DFT results

DFT-PBE gives ordered Si0.5Ge0.375Sn0.125 in Pm (under biaxial strain of -0.75% in the (100) plane) a unit-cell parameter a of 6.647 Å, a unit-cell parameter b of 3.984 Å, a lattice constant c of 6.930 Å, a D_calc of 4.061 g/cm³, a mean nearest-neighbour (NN) spacing of 2.422 Å and a minimum first-shell coordination distance d_min of Sn of 2.572 Å.

DFT-PBE predicts that Nb2CN in Imm2 (+1% biaxial strain in the (001) plane) has a cell volume per atom of 11 A^3/atom.

revPBE gives B2 W0.5Mo0.5 (CsCl-type input structure) a cell volume per atom of 16 A^3/atom.

SevenNet-l3i5 (machine-learned potential) predicts that Pb2ZrSnO6 in Pmm2 has a lowest q = 0 optical phonon frequency ν_opt (minus sign if imaginary) of -60.76 1/cm.

PBE+U gives Ag4Cr3CoO8 in C2/m a unit-cell parameter a of 10.40 Å, a unit-cell parameter b of 6.034 Å, a lattice constant c of 7.125 Å and a conventional unit cell angle β of 119.2 degrees.

In the lab, unstrained NdS (NaCl type, Fm-3m) shows a band gap of 0 eV (a metal, no gap). hybrid DFT (HSE06) gives B1 neodymium monosulfide (+2.4% [001] uniaxial strain, lateral dimensions fixed) a computed band gap of 0.0 eV.

SevenNet-l3i5 (machine-learned potential) predicts that InGaO3 in R32 (remark: without LO-TO splitting) has a top zone-centre optical mode of 605 1/cm.

DFT (r2SCAN) predicts that a nanosheet of MoSTe (uniaxial strain εxx = -2%, x ∥ shortest lattice vector) (remark: doubtful) has a me* of 0.68 m_e.

r2SCAN+rVV10 gives ScPb2SbO6 in P4/mmm a second-order elastic constant C13 of 97.75 GPa, a second-order elastic constant C33 of 306.1 GPa, a second-order elastic constant C44 of 87.05 GPa, a Hill-averaged Poisson ratio of 0.266, a longitudinal sound speed in the polycrystalline material of 5.816 km s⁻¹ and a polycrystalline shear wave velocity of 3.285 km s⁻¹.

PET-OMat-S (machine-learned potential) predicts that CdZnTe2 in P-4m2 (on the lattice of HgZnTe2) has a second-order elastic constant C44 of 23.56 GPa, a Hill-averaged Poisson ratio of 0.300, a longitudinal sound speed in the polycrystalline material of 3.304 km s⁻¹, a polycrystalline shear wave velocity of 1.766 km s⁻¹ and a θD from elastic constants of 183.0 K.

MACE-MPA-0 (machine-learned potential) gives strontium gallate (SrGa2O4) in Cc a compression modulus of 65 GPa.

DFT (r2SCAN) gives a sheet of InSb3Te6 (remark: doubtful) a VBM depth below vacuum of 5.0 eV.

DFT-PBEsol predicts that alpha′-Ag3In in Pm-3m (at 20 GPa) has a computed band gap of 0.0 eV.

PET-MAD-S 1.6 (machine-learned potential) gives Ag2CuAl in Cm (Cm ordering, 50% unlike pairs) an energy relative to the Cm ordering with 100% unlike pairs of 12.58 meV per atom.

DFT (r2SCAN) predicts that Cs2SnBr3I3 in R3m (under biaxial strain of +1% in the (11-20) plane) has a strain component in the direction normal to (11-20) of -0.563 %.

PBEsol+D3 gives In2GaP3 in Imm2 (ε_[010] = -1.6%, uniaxial) a harmonic mean of the directional hole effective masses of 0.159 m_e, a strain-induced change in total energy of 1.962 meV per atom and an applied uniaxial stress (σ > 0 for tension) of -1.663 GPa.

PET-OMAD-S (machine-learned potential) gives VW3Si4 in Pmm2 a lowest q = 0 optical phonon frequency ν_opt (minus sign if imaginary) of 86.12 1/cm.

DFT-PBE gives CrFeGa2 in P4/mmm (ε_[110] = +2.4%, uniaxial) a mean transverse strain ε_trans of -0.602 %.

PET-OMat-S (machine-learned potential) gives PbGeSTe in R3m a second-order elastic constant C44 of 16.71 GPa, a Hill-averaged Poisson ratio of 0.271, a longitudinal sound speed in the polycrystalline material of 2.825 km s⁻¹, a polycrystalline shear wave velocity of 1.584 km s⁻¹ and a θD from elastic constants of 172.4 K.

DFT-PBEsol predicts that a nanosheet of ordered AlTe0.25Se0.5S0.25 (uniaxially strained in-plane by +1%, normal to a shortest lattice vector) has a unit-cell parameter a of 3.757 Å, a unit-cell parameter b of 6.562 Å, a mean nearest-neighbour (NN) spacing of 2.434 Å, a thickness between the outermost atoms of 5.105 Å, a minimum first-shell coordination distance d_min of Te of 2.619 Å and a longest center-to-vertex distance in the Te coordination polyhedron of 2.638 Å.

optB88-vdW gives HfNbTi2O8 in Cmm2 (under 10 GPa) (remark: doubtful) an average DOS within approximately ±0.4 eV of the Fermi level of 0.345 states/eV per atom and a spin polarisation near the Fermi level of 30.08 %.

As measured, unstrained TiO2 (rutile, P42/mnm) has a band gap of 3.0 eV (bulk). GW (G0W0 from LDA) gives rutile (titania) (under biaxial strain of +3% in the (100) plane) a computed band gap of 3.0 eV.

rigid-ion Morse (force field) predicts that ZrSiGe2O8 in P-1 has a cell volume per atom of 10 A^3/atom.

PBE+U predicts that RbCrTe2O8 in P321 has a net magnetic moment μ of 0.0 Bohr magnetons per atom.